First-principles data

## Pd10Sn2TeSe3 (Amm2)
PET-OMat-S (machine-learned potential) results
remark: doubtful: it includes the strain energy of another functional's geometry
Pd5SnTe2–Pd5SnSe2 mixing energy (I4/mmm endmembers as reference): -2.807 meV atom⁻¹